Simulation summary

With r2SCAN+rVV10, we obtain for a loss peak (mostly the antisymmetric N-H stretch of hydrogen-bonded NH2 bonded to Hf and Si) in the infrared difference spectrum (after less before, reacting groups only, field normal to the surface, 20 cm-1 line width) of the step N-HfCl3* + N2H4 → N-HfCl2(NHNH2)* + HCl (earlier: HfCl4 binds at N-H and loses Cl as HCl) on β-Si3N4(0001) with 6.0 NH2 and 6.0 NH per nm² (1.5 nm² cell) (remark: not checked against measurements; the product may have lower forms) an equivalent single-line IR intensity of the bleach (peak-height basis, per cell) of 24 km/mol. With r2SCAN on HSE06 geometries, we obtain for Be on Ga's site next to a vacancy of Ga in wurtzite GaN (space group P63mc) (charge -2, spin 1, about C1 symmetry, nucleus: Ga with 4 N at 1.92 to 1.99 Å, 3.74 Å from the atom with the most spin) a ⁶⁹Ga quadrupolar coupling constant CQ of 20.3 MHz and a net unpaired spin inside the atomic Voronoi polyhedron of -0.007 electrons. Calculations on Ni(CO) adsorbed on Ni-terminated δ-Ni2Si(100) (axes b < a < c) precovered with 5.7 CO per nm² (1.05 nm² cell) with rev-vdW-DF2 yield a shortest Ni–Si bond length between adsorbate and surface of 2.34 angstrom, a shortest bond from adsorbate Ni to surface Ni of 2.37 angstrom, an intra-adsorbate Ni–C bond length of 1.77 angstrom and an intra-adsorbate C–O bond length of 1.15 angstrom. Calculations on the bond scission of adsorbed CCCHO that gives CHCC* and O* on rhodium (100) with non-spin-polarized r2SCAN+rVV10//rev-vdW-DF2 (remark: the same calculation in rev-vdW-DF2 missed its lab check; these minima needn't be the lowest) yield an Ea,fwd (from the adjacent pre-TS minimum) of 1.377 eV and a reverse barrier from the local minimum just after the transition state of 0.881 eV. With optB88-vdW on rev-vdW-DF2 geometries, we obtain for an ordered monolayer of the carboxylic acid C7H5F9O2 (R-COOH → RCOO* + ½ H2, R = 1H,1H,2H,2H-perfluorohexyl) on adsorbate-free Ru(0001) surface (2.27 molecules per nm², 1 per cell) (remark: not checked against measurements) a reaction energy per molecule relative to the uncoated surface and gas-phase molecules (negative = favorable) of -1.95 eV. With r2SCAN meta-GGA, we obtain for an extra carbon atom in an interstitial position near the Al2O3/SiC(0001) boundary (4H polytype) (1.7 Å into the amorphous Al2O3 from interface 2, the C face, (000-1), of 4H-SiC against Al2O3, bonded to 1 Al + 2 O at charge 0, bonded to 2 Al + 1 O at charge -4, Fermi level at the VBM of 4H-SiC, against graphite) (remark: one site in one model; includes a wider rearrangement of the stack; its rebonding leaves an atom further out short of a bond; involves a charge that breaks a bond of the interface's own; the defect moves or rebonds away from this site; not converged with the cell's size; not checked against measurements) a formation energy for a defect charge of -1 of 2.88 eV. With r2SCAN on r2SCAN+rVV10 geometries, we obtain for a surface Hf atom (bonded to 4 O and 2 F, and to O of the adsorbate; 0.9 Å below the adsorbate-free surface's top heavy atom) beside intact adsorbed hexafluoroacetylacetone (enol) on fluorinated m-HfO2(001) with 7.6 bridging F/nm² (coverage 0.95 per nm²) (remark: one of several forms of this termination; the surface is metastable, as it has a lower form; at best metastable, as a reacted form is lower) a ground-state Bader charge of Hf of 2.68 e and a Bader charge of Hf with the core hole (hole charge included) of 2.84 e. With r2SCAN meta-GGA, we obtain for InN:Sn (P6₃mc) with [Sn] = 4.5×10²⁰ cm⁻³ (1.39% of In sites) (periodic array of neutral dopants, at the undoped r2SCAN lattice) (remark: not checked against measurements) a spin-orbit-induced change in the band-filling energy EF − Ec of the undoped host at equivalent rigid-band electron doping of -0.003 eV. Calculations on a palladium dopant on a tantalum site (PdTa) in anosovite-type tantalum(V) nitride (on the 4c site with 6 N neighbours at a mean 2.08 Å) with r2SCAN with HSE06 band edges (remark: a further charge may be stable) yield a maximum stable charge state, q_max of 3 e. Calculations on the reaction SiH2C(CH3)(NCH3)2* → Me-amd* + SiH2* on Ni/Si-terminated NiSi(010) (axes b < a < c) (Me-amd: N,N'-dimethylacetamidinate) with rev-vdW-DF2 yield a dTS(C-Si), breaking bond of 2.50 angstrom, a transition-state imaginary-mode wavenumber with immobile slab atoms, sign dropped of 226 1/cm, a net Bader charge on the adsorbate in the activated complex of -1.14 e and a ZPE difference between transition state and initial state of -0.02 eV. Calculations on zinc diffusion by exchange with a vacancy in molybdenum mononitride (MoN) (space group Pnma, No. 62) (on Mo's site, paired with a vacancy of Mo, axes b < c < a) with r2SCAN meta-GGA (remark: a structure wasn't relaxed in its final electronic state) yield a Bader atomic charge of zinc in the transition-state configuration of 1.15 e, a magnetic moment of Zn at the transition state of 0.01 μB, a defect relaxation volume in the saddle-point configuration of -0.9 Å³ and a d_min(Zn-N) at the TS of 2.11 angstrom. With r2SCAN molecular dynamics, we obtain for one impact of a neutral 5 eV H atom on single-layer WSe2 (incident along the normal, aimed at a point 0.1 Å from the highest W atom, on a line that passes 1.84 Å from Se at the top and 1.87 Å from Se at the top, slab at 0 K) (remark: not checked against measurements; one trajectory, not a mean) an exit angle of the scattered H from the surface normal of 10 degrees and a change in flight direction of the H projectile on reflection of 170 degrees. With transition-state theory on RPBE with r2SCAN+rVV10's prefactor, we obtain for one adsorbed Cr atom on an W(100) substrate (remark: the same calculation in r2SCAN+rVV10 missed its lab check on barriers; functionals disagree on its spin) a hopping rate per path in the second easiest direction at 25 °C of 8.6e-06 s⁻¹, a hopping rate per path in the second easiest direction at 100 °C of 0.033 s⁻¹, a hopping rate per path in the second easiest direction at 250 °C of 410 s⁻¹ and a hopping rate per path in the second easiest direction at 400 °C of 77000 s⁻¹. Calculations on an O atom (neighbours Ga at 1.82 Å (which has 4 O), Ga at 1.86 Å (5 O), In at 2.09 Å (5 O)) in amorphous indium gallium oxide with an atomic In:Ga ratio of 1:1 (defect-free, quenched sample 6, 1 eV broadening, energy scale calibrated to ZnO's measured peak) with r2SCAN with half a core hole (remark: such values missed their lab check; a learned potential made the glass) yield an O K-edge onset energy (σ = 0.25 Mb) of 532.81 eV, an O K-edge XAS centroid (528–548 eV) of 539.05 eV, an O K-edge XAS peak position (1st of 3 peaks) of 537.2 eV, an O K-edge absorption peak energy (2nd of 3 peaks) of 538.6 eV and an energy position of peak 3 of 3 in the O K-edge absorption spectrum of 544.2 eV. Calculations on one Kr atom in amorphous Sc2O3 (at one cell's bottleneck, in a ring of 5 Sc and 5 O atoms, centred 1.16 Å from the nearest atom of the undisturbed glass, closest contact Kr to O 2.52 Å) with rev-vdW-DF2 on r2SCAN+rVV10 geometries (remark: not checked against measurements; a learned potential made the glass; bonds of the glass change; a lower path may be missing) yield an energy barrier for permeation from the gas phase to the highest saddle point on the most favourable path through the glass of 5.20 eV and a diffusion energy barrier ΔE_diff (top of the easiest pathway through the glass, with the lowest-energy site as zero) of 3.84 eV. With r2SCAN+rVV10, we obtain for the polar o-phase of ZrO2 (Pca2₁) ((101) film at +1% biaxial strain, uniform polarization reversal with the polar and spacer layers swapping roles) (remark: not checked against measurements; another path to the same state is lower) a transition-state energy for polarization switching, relative to the initial polar state of 86.9 meV per formula unit.